DFT results

## CsAgPdCl6 (F-43m)
DFT-r2SCAN results
volume per atom: 27.8 Å³ per atom

## ScCuBaSe3 (C2/m)
HSEsol results
volume per atom: 24.0 Å³ per atom

## MnLiN (Fddd)
DFT-r2SCAN results
volume per atom: 10.0 Å³ per atom

## Li3Ti3As4 (P-3m1)
DFT-r2SCAN results
volume per atom: 15.9 Å³ per atom